We ran rev-vdW-DF2 on an isolated sheet of boron nitride (BN) (P-6m2) (5 monolayers) and found that its energy of cleavage is 0.39 J m⁻². We ran r2SCAN+rVV10 on CdH2O2 (P-3m1) and found that its conduction-band effective mass is 0.33 m0. We ran DFT-PBE on a (001)-oriented surface of NiCu2 (Immm) (11.2 Å thick) (remark: doubtful) and found that its electronic density of states near the Fermi level (within about 0.2 eV) is 0.650 states/eV per atom. When Ge substituting for P in Al2NP (P3m1) (1 in 9) is calculated with DFT-r2SCAN, the unit-cell edge length a is 3.448 Å, the lattice parameter c is 5.821 Å, the average distance from the dopant site to its 4 nearest neighbors is 2.339 Å and the lattice volume change on a per-atom basis is 0.298 %.